First-principles data

According to HSE06+BSE, alpha-KrF2 (under 2 GPa pressure) has a binding energy E_bind of the lowest momentum-direct exciton of 4.272 eV and a lowest optically allowed excitonic transition energy of 2.243 eV. At the HSE06+BSE level, hcp Kr (space group P63/mmc) (at 1.5 GPa) shows a binding energy E_bind of the lowest momentum-direct exciton of 1.329 eV, a lowest optically allowed excitonic transition energy of 7.474 eV and an index of refraction n at a wavelength of 589 nm accounting for electron-hole attraction of 1.602. In experiments on Kr (solid, Fm-3m) at ambient pressure, the exciton binding energy is 1.5 eV (Frenkel exciton ground state) and the refractive index is 1.346 (at 546.1 nm, solid at the triple point). According to G0W0+BSE, K2NaGeOF5 (space group No. 107) (+2.25% biaxial (110) strain at constant perpendicular cell length) has a binding energy E_bind of the lowest momentum-direct exciton of 1.899 eV, a lowest optically allowed excitonic transition energy of 5.246 eV and an index of refraction n at a wavelength of 589 nm accounting for electron-hole attraction of 1.470. At the HSE06+BSE level, SeO2 (space group No. 19) (+3.6% shear deformation between [100] and [001]) shows a binding energy E_bind of the lowest momentum-direct exciton of 1.016 eV, a lowest optically allowed excitonic transition energy of 3.840 eV and an index of refraction n at a wavelength of 589 nm accounting for electron-hole attraction of 2.177. In the lab, unstrained SeO2 (P42/mbc) shows a refractive index of 1.76 (at 589 nm). According to HSE06+BSE, Mg2TiSiN4 (space group No. 31) has a binding energy E_bind of the lowest momentum-direct exciton of 0.593 eV and an index of refraction n at a wavelength of 589 nm accounting for electron-hole attraction of 2.406. According to HSE06+BSE, CaHfNb2O8 (space group I-4m2) has a binding energy E_bind of the lowest momentum-direct exciton of 0.626 eV, a reflectance at 589 nm of 12.19 % and a n(589 nm) of 2.073. According to HSE06+BSE, BaBF5 (space group Pmn21) (+1% biaxial strain in the (001) plane) has a binding energy E_bind of the lowest momentum-direct exciton of 2.068 eV, a lowest optically allowed excitonic transition energy of 7.764 eV and an index of refraction n at a wavelength of 589 nm accounting for electron-hole attraction of 1.510. According to HSE06+BSE, ilmenite-type ZnTiO3 (space group R-3) has a binding energy E_bind of the lowest momentum-direct exciton of 0.420 eV and an index of refraction n at a wavelength of 589 nm accounting for electron-hole attraction of 2.421. At the HSE06+BSE level, CaTeF6 (space group No. 12) shows a binding energy E_bind of the lowest momentum-direct exciton of 1.937 eV, a lowest optically allowed excitonic transition energy of 3.807 eV and an index of refraction n at a wavelength of 589 nm accounting for electron-hole attraction of 1.694. According to HSE06+BSE, bismuth thallium fluoride (BiTlF6) (space group No. 148) has a binding energy E_bind of the lowest momentum-direct exciton of 1.142 eV, a lowest optically allowed excitonic transition energy of 3.315 eV and an index of refraction n at a wavelength of 589 nm accounting for electron-hole attraction of 1.956. According to HSE06+BSE, Cs2SrSe2O8 (space group No. 166) has a binding energy E_bind of the lowest momentum-direct exciton of 1.883 eV and an index of refraction n at a wavelength of 589 nm accounting for electron-hole attraction of 1.745. At the HSE06+BSE level, gadolinium gallium oxide (GdGaO3) (space group No. 221) (remark: doubtful) shows a binding energy E_bind of the lowest momentum-direct exciton of 0.672 eV, a lowest optically allowed excitonic transition energy of 3.592 eV, a strong-absorption edge at α = 10 × 10⁴ cm⁻¹ of 3.550 eV, a reflectance at 589 nm of 13.91 % and a n(589 nm) of 2.190. According to HSE06+BSE, C6H4BrNO2 (space group No. 1) (under 2 GPa pressure) has a binding energy E_bind of the lowest momentum-direct exciton of 2.104 eV and a lowest optically allowed excitonic transition energy of 3.033 eV. At the HSE06+BSE level, YOH (space group No. 216) (lattice parameters set to LaOH values) shows a binding energy E_bind of the lowest momentum-direct exciton of 0.490 eV, a lowest optically allowed excitonic transition energy of 4.584 eV and an index of refraction n at a wavelength of 589 nm accounting for electron-hole attraction of 2.321. According to HSE06+BSE, C14H14N4O6 (space group No. 2) (under 0.5 GPa pressure) has a binding energy E_bind of the lowest momentum-direct exciton of 1.565 eV. According to HSE06+BSE, Li2ZnBr2I2 (space group No. 1) has a binding energy E_bind of the lowest momentum-direct exciton of 0.656 eV, a lowest optically allowed excitonic transition energy of 3.890 eV and an index of refraction n at a wavelength of 589 nm accounting for electron-hole attraction of 2.052.